{"formula": "Cs2PbSn", "sg": "Cc", "xc": "HSE06", "calculated electronic band gap [eV]": 1.4}
{"formula": "KCuTe2", "sg": "Cccm", "xc": "HSE06", "calculated electronic band gap [eV]": 0.2}
{"formula": "PtBe2", "sg": "Pnma", "xc": "r2SCAN", "calculated electronic band gap [eV]": 0.0}
{"formula": "Lu2AuO2F3", "sg": "R-3m", "xc": "HSE06", "calculated electronic band gap [eV]": 4.0}
{"formula": "CsTc3Te6", "sg": "P-1", "xc": "r2SCAN+rVV10", "calculated electronic band gap [eV]": 0.5}
{"formula": "GdScSi", "sg": "P4/nmm", "xc": "r2SCAN+rVV10", "calculated electronic band gap [eV]": 0.0}
{"formula": "BaSiF6", "sg": "R-3", "xc": "HSE06", "calculated electronic band gap [eV]": 10.5}
{"formula": "LiAlO2", "sg": "I-42d", "xc": "DD-r2SCANH", "calculated electronic band gap [eV]": 9.3}